First-principles data

[DFT (r2SCAN)] trigonal Ba2Ni3 in P-3m1, no. 164: largest atom-resolved magnetic moment = 0.35 μ_B, Js = 0.04 T, unsigned degree of spin polarisation at EF = 42 %, energy gain of the FM state over the most stable alternative spin configuration = 0.0 meV per magnetic atom
[r2SCAN+rVV10] tetragonal Tl2Cu3FeSe4 in P4_2/mcm, no. 132: largest atom-resolved magnetic moment = 3.40 μ_B, Js = 0.00 T, energy gain of the FM state over the most stable alternative spin configuration = -66 meV per magnetic atom
[DFT (r2SCAN)] monoclinic OsInGa2 in P2_1/c, no. 14: E_form = -0.22 eV/atom
[DFT (r2SCAN)] ReAlGe in I4mm: calculated density = 11.13 g/cm^3, formation energy ΔEcp relative to the most competing phases = -23 meV/atom, cohesion energy = 5.27 eV/atom
[hybrid DFT (HSE06)] monoclinic Ti2GeO6 in C2, no. 5: theoretical smallest direct gap = 5.21 eV, calculated density = 3.58 g/cm^3, formation energy ΔEcp relative to the most competing phases = 56 meV/atom
[PBEsol against the same mixture] trigonal BaGdThAs3 in P3m1, no. 156, compare: mixture: PBEsol energy relative to the mixture of competing phases = 39 meV/atom
[r2SCAN with spin-orbit coupling, self-consistent] antiperovskite MgCo3C: magnetic anisotropy energy density K calculated self-consistently with r²SCAN = -1.39 MJ/m³, MAE per magnetic atom (r2SCAN, self-consistent) = -0.233 meV
[r2SCAN+rVV10] monoclinic RuOCl2·2H2O in C2/m, no. 12: E_form = -1.04 eV/atom
[DFT (PBE)] rhombohedral BaPbZr2O6 in R3, no. 146: magnetic moment = 0.00 Bohr magnetons per atom
[hybrid DFT (HSE06)] orthorhombic Li2TiN2 in Pmma, no. 51: E_form = -1.16 eV/atom
[r2SCAN+U] monoclinic LiNiF4 in C2, no. 5: V/N = 10.4 A^3/atom
[r2SCAN+D4] rhombohedral tetraphosphorus tetrasulfide (P4S4) in R3m, no. 160: magnetic moment = 0.00 Bohr magnetons per atom